Calculated properties

At the HISS level, PbGe2Si2 [Imm2] shows a cell volume per atom of 24.2 Å3/atom.

At the GW (G₀W₀@PBEsol) level, RhTi₂ [#139] (remark: doubtful: the average over energy may be far from the value at the Fermi level itself, and can even change the other way) shows a density of electronic states g(E) within roughly 0.2 eV on either side of the Fermi level of 0.401 states/eV per atom.

According to r2SCAN+rVV10, HfS₃SeTa [#156] (remark: without LO-TO splitting) has a highest phonon wavenumber at q = 0 (without LO–TO splitting) of 354 1/cm.

At the r²SCAN level, K₄Sb₂Zn [#166] (remark: without LO-TO splitting) shows a highest phonon wavenumber at q = 0 (without LO–TO splitting) of 285 1/cm.